Simulation summary

Compound; Space group; Functional; Average volume per atom [Å3/atom]
PdSi3P2; P1; HSE06; 17.0
mercury cobalt sulfide HgCoS2; R-3m; r2SCAN; 18.5
PdRhRu12 intermetallic; P2/m; PBEsol; 13.5
GaSb; P42/mnm; r2SCAN; 30.5
Mn4Ir2Rh4Pt2AlGa3; Fmm2; PBEsol; 13.6
platinum aluminum indium silicide Pt6Al7InSi; P1; HSE06; 16.2
La2Pd2Zn intermetallic; C2/m; PBEsol; 22.0
TiNi4Cu3 intermetallic; I4/mmm; PBEsol; 11.2
W3SeS5; Cm; MACE-MPA-0+D3(BJ) (machine-learned potential); 18.2
Cu4CdHgSn2Te8; Amm2; SG4; 29.4
ScRhPtZn intermetallic; F-43m; PBEsol; 15.0
Sc4Au2AgGa; R-3m; r2SCAN; 19.4